{"formula": "Zn3Na2RbAs3", "sg": "P6_3/mcm", "xc": "DFT (r2SCAN)", "net magnetization [Bohr magnetons per atom]": 0.0}
{"formula": "TlKRb2Te4", "sg": "P-6m2", "xc": "hybrid DFT (HSE06)", "computed energy gap [eV]": 1.4}
{"formula": "CsNaS", "sg": "P63/mmc", "xc": "DFT (r2SCAN)", "net magnetization [Bohr magnetons per atom]": 0.0}
{"formula": "NiLa2CaO6", "sg": "P2_1/c", "xc": "DFT (PBE)", "cell volume per atom [Å³ per atom]": 13}
{"formula": "SrCrF4", "sg": "I4/mcm", "xc": "r2SCAN+U fit to orders, mean field", "mean-field TC from exchange constants fitted to the energies of magnetic configurations [K]": 8}
{"formula": "IrZrSb", "sg": "F-43m", "xc": "r2SCAN+rVV10", "net magnetization [Bohr magnetons per atom]": 0.0}
{"formula": "Ba2LiNaF6", "sg": "Fm-3m", "xc": "DFT (PBEsol)", "computed min. direct gap [eV]": 6.36}
{"formula": "Cu4MnMg", "sg": "F-43m", "xc": "DFT (r2SCAN)", "cell volume per atom [Å³ per atom]": 14}
{"formula": "Mn2WB2", "sg": "Cmmm", "xc": "DFT (r2SCAN)", "cell volume per atom [Å³ per atom]": 10}
{"formula": "NbZrC2", "sg": "R-3m", "xc": "DFT (PBE)", "net magnetization [Bohr magnetons per atom]": 0.0}
{"formula": "Bi6HgRh2", "sg": "R-3", "xc": "r2SCAN+D4", "formation enthalpy [eV per atom]": -0.1}
{"formula": "Y2Ca3Sb4", "sg": "P-3m1", "xc": "DFT (r2SCAN)", "formation enthalpy [eV per atom]": -1.1}
{"formula": "Mn5Co4S8Cl2", "sg": "Pmm2", "xc": "r2SCAN+rVV10", "remark": "the magnetic order is undecided", "highest magnetic moment on any atom [μ_B]": 4.18, "saturation magnetisation μ_0M_s [T]": 0.15, "min(E_non-FM) − EFM [meV per magnetic atom]": -178}
{"formula": "AgCs2F6", "sg": "I4/mmm", "xc": "r2SCANh", "computed energy gap [eV]": 1.7}
{"formula": "CuRbI2", "sg": "I-4m2", "xc": "DFT (r2SCAN)", "formation enthalpy [eV per atom]": -0.9}
{"formula": "Sc3PbB", "sg": "Pm-3m", "xc": "DFT (r2SCAN)", "shear modulus [GPa]": 72, "E [GPa]": 168}